DFT results

## Al at a Sc site of the [1-10] Σ3 (112) symmetric tilt grain boundary in ordered L1_2 Al3Sc, substituting on the most compressed Sc site, one antisite atom per 1.64 nm²
DFT-r2SCAN results
remark: not checked against measurements
solute binding energy relative to a substitutional site in bulk Al3Sc, negative if bound: -0.63 eV